* GeSc2Te4 (space group R3m): revTPSS (remark: doubtful: it includes the strain energy of another functional's geometry) formation energy -0.90 eV/atom
* Mg2Pb3S3Se2 (space group R3m): DFT (r2SCAN) formation energy -0.99 eV/atom